{"formula": "gas-phase reaction Hf(OMe)4(OH2) → Hf(OMe)4 + H2O", "xc": "ωB97M-V//PBE0-D3(BJ)", "remark": "not checked against measurements", "enthalpy of bond dissociation at 298 K [kJ/mol]": 45.0, "reaction Gibbs free energy at 298 K and 1 bar [kJ/mol]": 5, "reaction Gibbs free energy at 500 K and 1 bar [kJ/mol]": -21, "reaction Gibbs free energy at 700 K and 1 bar [kJ/mol]": -45}
{"formula": "gaseous RuI(CO)", "case": "name: carbonyliodoruthenium", "xc": "B2GP-PLYP-D3(BJ)//ωB97X-D3(BJ)", "remark": "not checked against measurements; a ground state's spin is unsure", "first vertical ionization energy [eV]": 8.52, "adiabatic ionization potential [eV]": 8.08, "electron affinity (adiabatic) [eV]": 2.83}